Calculated properties

TaNb2MoAs8 (space group Cm, No. 8), Al_As (next to 3 Nb and 2 Ta), 4.17% Al-doped by GGA-PBEsol → DOS within ~0.4 eV of E_F 0.295 states/eV per atom